formula, space group, case, theory, remark, result
TaI4, P-1, -, RPBE//rev-vdW-DF2, not checked against measurements, formation energy (from solid Ta and I₂ gas) -0.45 eV/atom
amorphous InGaZnO4 quenched at 270 K/ps, -, "Zn atom (neighbours O at 1.83, 1.86 and 2.00 Å; nearest metal Ga at 3.02 Å; 4.0 Å from the defect) at an O vacancy (charge +1; the missing O was bonded to 1 Ga and 2 Zn; nearest metals Ga at 1.6 Å, Zn at 2.0 Å, Zn at 2.4 Å, Ga at 2.7 Å and Ga at 2.7 Å)", LAK on r2SCAN geometries, a learned potential made the glass; this form is never the stable one in HSE06, s-channel spin population in the atom's projector augmented-wave sphere 0.005 electrons; p component of the local spin magnetization in the PAW sphere 0.002 electrons; on-site d spin population (PAW sphere) 0.000 electrons
amorphous indium gallium zinc oxide with an atomic ratio of In:Ga:Zn = 2:1:1, -, "O atom (bonded to 4 In; 2.51 Å from the defect) at interstitial H (charge +1; as a hydroxyl; nearest metals Zn at 2.3 Å, In at 2.6 Å, In at 2.7 Å, In at 2.9 Å and In at 2.9 Å)", HSE06 on r2SCAN geometries, such values missed their lab check; a learned potential made the glass, C_Q(¹⁷O) -4.06 MHz
second transition state (TS2) on the pathway in which OH⁻ attacks SiH(GeH3)(OH)-GeH3 (a cluster representing SiGe) in water and breaks its Si–Ge bond, -, "3 further explicit waters, etchant at 1 mol/L, associative path; at this point: Si-Ge breaks", ωB97M-V/SMD//B3LYP-D4, -, Wiberg bond order (WBO) of the silicon–germanium bond to the leaving group 0.27; IAO partial charge of the central Si 1.16 e; IAO partial charge of the leaving germanium atom -0.30 e
"Cu2O(100) with a bridging OH density of 5.6 nm⁻², as a model of the native oxide on Cu", -, "reaction AlMe3 → AlMe2* + Me* (AlMe3 = trimethylaluminium), 1.43 nm² cell, gas at 10 Pa", transition-state theory on rev-vdW-DF2//r2SCAN+rVV10, "this method missed its lab check on sticking probabilities; the product can fall back, so it assumes a further step that takes 1 s; the saddle covers only part of the step; with estimated vibrations", "log10(net TOF / s⁻¹) at 150 °C, without competing reactions -6.4; log10(net TOF / s⁻¹) at 250 °C, without competing reactions -7.9; log10(net TOF / s⁻¹) at 350 °C, without competing reactions -8.8; log10(net TOF / s⁻¹) at 450 °C, without competing reactions -9.6"
bare (110) face of tungsten, -, "reaction C2H5O* + H2O → EtOH + OH* at a full inhibitor layer of ethanol (bound by EtOH → C2H5O* + ½ H2; 6.7 per nm²), 1.48 nm² cell", r2SCAN+rVV10, this method missed its lab check on layers' densities and losses; includes a rearrangement of the surface, reaction barrier from the adsorbed state 0.00 eV
otherwise hydrogen-terminated Ge(001) 2x1 surface, -, "reaction Cl* + H* → HCl(g) (recombinative desorption) with one atom from each of two neighbouring top atoms that aren't dimerised (GeH-Cl and GeH-H), 2.56 nm² cell", RPBE//r2SCAN+rVV10, not checked against measurements, "ΔE to the non-interacting products (reaction energy) 0.13 eV; reaction energy, final state = products on the surface before desorption 0.19 eV; energy required to desorb the gaseous product -0.07 eV"
single Y atom on freestanding monolayer 1H-MoS2 with a V_Mo defect, -, -, r2SCAN+rVV10, not checked against measurements; a trap on the path costs more to leave; leaving the opening costs more, barrier to cross the sheet from its landing position 0.11 eV
gas-phase reaction Ta(N(CH3)2)5 → Ta(N(CH3)2)4 + N(CH3)2, -, -, a collision-limit estimate on r2SCAN-D4//PBE0-D3(BJ) with Lindemann falloff, not checked against measurements, "upper bound on the rate constant as log10(k/s⁻¹), 300 °C, 100 Pa N2 -3.6"
a single Cu adatom on bare hexagonal La2O3(0001), -, unreacted with the surface, rev-vdW-DF2, the same calculation in r2SCAN+rVV10 missed its lab check, binding energy relative to the free atom (positive = bound) 1.08 eV
Si(110) covered by a monolayer of hydrogen (one atom bound to each uppermost Si), -, "reaction SiH3Me → SiH2Me* + H* (opening one of the surface's Si-Si bonds; SiH3Me = methylsilane), 1.25 nm² cell", r2SCAN+rVV10, this method missed its lab check on barriers, reaction barrier from the adsorbed state 2.56 eV; ΔE‡ relative to the separated reactants 2.36 eV
unmodified (10-10) surface of B4-type (wurtzite) ZnO, -, "reaction ZnCl2(NH3)* + 2 H* (on O) → Zn vacancy holding 2 H + ZnCl2(NH3)(g) at a top Zn atom (originally bonded to 3 O), 1.34 nm² cell", rev-vdW-DF2//r2SCAN+rVV10, not checked against measurements; a state may be metastable, E_des(etch product) 2.87 eV
*Mo(C6H6)(NH3) → *Mo(NH3) + *C6H6 on β-Mo2N(001) (Mo/N-terminated), -, -, harmonic transition-state theory on r2SCAN+rVV10//rev-vdW-DF2, the same calculation in rev-vdW-DF2 missed its lab check on barriers, "log10 of the reverse rate constant in s⁻¹ at 300 °C, per site at unit coverages 1.7"
BN, "F-43m, cubic", "interstitial lithium at a coherent (111) twin boundary, a rotation twin, charge +1", DFT (r2SCAN), not checked against measurements, "minimum segregation energy over sites in the planar fault, for the side of the polar fault on which the defect has the lower energy, negative if bound to the fault -0.635 eV"
electron-attachment-induced cleavage of vapor-phase BHI2 into neutral BI2 and the atomic hydrogen anion, -, -, B2GP-PLYP-D3(BJ)//ωB97X-D3(BJ), not checked against measurements, 0 K thermochemical limit for the reaction 3.72 eV
adsorbate-free Rh (111) facet, -, "C atom (bonded to H and 2 C, and to Rh of the surface; C-C 1.47 to 1.50 Å, C-surface Rh 2.09 Å) of intact adsorbed Ru(EtCp)2, coverage 1.01 per nm²", RPBE ΔSCF on r2SCAN+rVV10 geometries, "its lab check passed, but had no case like this; partly dissociated, with a bond stretched by over 18%", "C 1s core-level binding energy (CLBE, Fermi-level reference, aligned to one measured peak) 283.66 eV"
amorphous indium gallium zinc oxide with an atomic ratio of In:Ga:Zn = 4:1:1, -, "In atom (bonded to 6 O; 3.63 Å from the defect) at interstitial H (charge +1; as a hydroxyl; nearest metals In at 2.6 Å, In at 2.6 Å, In at 2.7 Å, In at 3.2 Å and In at 3.5 Å)", DFT (r2SCAN), "such values missed their lab check, which had only other elements; a learned potential made the glass; the structure isn't a minimum in HSE06", C_Q (e²qQ/h) of ¹¹⁵In 162 MHz; asymmetry parameter η of the electric field gradient tensor 0.89
a free-standing (111) film of 5 cation layers cut from cubic (Fm-3m) HfO2, -, "at +3% biaxial strain, bare, held to its symmetry", one-shot HSE06 on r2SCAN+rVV10 orbitals and geometries, this method missed its lab check; keeps its phase only while its symmetry is held; the k-mesh can miss a band edge, ionisation energy from the bulk band edge (mean of both faces) 7.64 eV
C14 MoBe2, "P63/mmc, hexagonal", r2SCAN structure, r2SCAN with spin–orbit coupling + Boltzmann transport with a constant mean free path, not checked against measurements, "[ρ(B) − ρ(0)]/ρ(0) (orbital, B ⊥ J, mean of three axes, Bλ = 100 T nm) 2.5 %; [ρ(B) − ρ(0)]/ρ(0) (orbital, B ⊥ J, mean of three axes, Bλ = 1000 T nm) 63 %; longitudinal orbital magnetoresistance Δρ/ρ at Bℓ = 100 T nm, averaged over three axes 1.0 %; longitudinal orbital magnetoresistance Δρ/ρ at Bℓ = 1000 T nm, averaged over three axes 19 %"
the gas-phase dissociative ionization e⁻ + BBr3(SMe2) → BBr2(SMe2) + Br⁺ + 2 e⁻, -, -, ωB97M-V//ωB97X-D3(BJ), not checked against measurements, 0 K thermochemical limit for the reaction 15.65 eV
"Ru(0001), with a full layer of H in fcc hollows", -, "N atom (bonded to C and N, and to Ru of the surface) of intact adsorbed 1,2,4-triazole, coverage 0.99 per nm²", PBEsol ΔSCF on r2SCAN+rVV10 geometries, "its lab check passed, but had no case like this", "N 1s core-level binding energy (CLBE, Fermi-level reference, aligned to one measured peak) 400.02 eV"
pristine Cu(111) against a methylated amorphous SiO2 model of SiOCH bearing 2.8 Si-CH3 and 1.4 OH groups per nm², -, "initial uptake of tricarbonyl(1,3-cyclohexadiene)ruthenium after the inhibitor (dimethylamino)trimethylsilane (100 Pa; a layer with a one-molecule gap in each cell wherever it stays, which leaves SiOCH with none), precursor at 10 Pa", transition-state theory on r2SCAN+rVV10 (no better than guessing on published processes), "this method missed its lab check on sticking probabilities; first steps on ideal surfaces, not a film's selectivity; one patch of a glass that a learned potential made; the limits are for a further step that takes 1 s or no time; the slab may have a lower form; this approach missed its lab check on selectivity", "minimum log10 ratio of the uptake rate on Cu(111) to that on SiOCH at 150 °C 14.6; minimum log10 ratio of the uptake rate on Cu(111) to that on SiOCH at 250 °C 12.8; minimum log10 ratio of the uptake rate on Cu(111) to that on SiOCH at 350 °C 9.5; log10(uptake rate on Cu(111) / uptake rate on SiOCH) at 150 °C, upper limit 15.6; log10(uptake rate on Cu(111) / uptake rate on SiOCH) at 250 °C, upper limit 14.8; log10(uptake rate on Cu(111) / uptake rate on SiOCH) at 350 °C, upper limit 13.5"
the reaction CCHC(O)CHCC* → CCCHCO* + CHC* on Mo(110), -, -, harmonic transition-state theory on r2SCAN+rVV10//rev-vdW-DF2, the same calculation in rev-vdW-DF2 missed its lab check on barriers, "log10 of the forward rate constant in s⁻¹ at 200 °C 2.1; log10 of the forward rate constant in s⁻¹ at 300 °C 4.1; log10 of the forward rate constant in s⁻¹ at 400 °C 5.5; log10 of the reverse rate constant in s⁻¹ at 300 °C, per site at unit coverages -1.1"
the reaction SiHCl3* → SiCl3* + H* on Si-terminated hexagonal MoSi2(10-11), -, -, RPBE//rev-vdW-DF2, not checked against measurements, reaction energy with each species adsorbed separately -0.39 eV